First-principles data

With MACE-MPA-0 (machine-learned potential), we obtain for a neutral W interstitial in WCoSi4 (space group P4/mmm) (24-atom cell, from the pure elements) a formation energy of 0.86 eV.
With DFT (PBEsol), we obtain for the (010) surface of Ta2O5 (space group Pmmn) (6.5 Å film) a surface energy of 0.78 J/m2.